First-principles data

formula, symmetry, theory, crystal density [g/cm^3], energy relative to competing phases [meV/atom], atomization energy per atom [eV per atom], density of states at the Fermi level [per eV per atom]
CoTi3S6, "R-3, #148", DFT (r2SCAN), 3.82, -5, 5.06, 0.39